## Si [#227], Si vacancy in the core of a perfect screw dislocation, Burgers vector 1/2⟨110⟩, line along ⟨110⟩, core structure: glide set, reconstructed with a double period, one defect per 15.4 Å of line
r2SCAN results
remark: this method missed its lab check; the clean core has a lower form
binding energy to the dislocation (positive = attractive) at a Fermi level 0.21 eV above the VBM: 2.45 eV
binding energy to the dislocation (positive = attractive) at a Fermi level 0.57 eV above the VBM: 2.44 eV